Calculated properties

Within the study of doping limits (r²SCAN, against HSE06's band edges), Zn5SeS4 (I-4) is found to have a p-type doping limit above the VBM of -0.28 eV and a depth of the n-type pinning level below the bottom of the conduction band of 0.08 eV.
Sr₃Ga₂P₄ (C2/c) was studied in the study of doping limits (r²SCAN+rVV10, against HSE06's band edges), where its p-type doping limit above the VBM equals -0.28 eV and its depth of the n-type pinning level below the bottom of the conduction band equals 0.03 eV.
Within the study of doping limits (r²SCAN, against HSE06's band edges), wurtzite aluminium nitride (P6₃mc) is found to have a p-type doping limit above the VBM of 0.23 eV, a depth of the n-type pinning level below the bottom of the conduction band of -0.21 eV and a min(n-type doping limit below CBM, p-type doping limit above VBM) of -0.21 eV.
Within the study of doping limits (r²SCAN, against HSE06's band edges), La₃BiO₆ (Ia3̄) is found to have a p-type doping limit above the VBM of 0.66 eV and a depth of the n-type pinning level below the bottom of the conduction band of 2.03 eV.
Sr₂Si₅N₈ (Pmn2₁) was studied in the study of doping limits (r²SCAN, against HSE06's band edges), where its p-type doping limit above the VBM equals 0.04 eV and its depth of the n-type pinning level below the bottom of the conduction band equals 1.05 eV.
Within the study of doping limits (r²SCAN, against HSE06's band edges), SrAuO₂ (C2/m) is found to have a p-type doping limit above the VBM of 0.10 eV.
Within the study of doping limits (r²SCAN, against HSE06's band edges), BaSnTeO₆ (P312) is found to have a p-type doping limit above the VBM of 1.91 eV and a depth of the n-type pinning level below the bottom of the conduction band of 0.21 eV.
Ca₂NF (calcium nitride fluoride) (I4₁/amd) was studied in the study of doping limits (r²SCAN, against HSE06's band edges), where its p-type doping limit above the VBM equals 0.45 eV, its depth of the n-type pinning level below the bottom of the conduction band equals 0.60 eV and its min(n-type doping limit below CBM, p-type doping limit above VBM) equals 0.45 eV.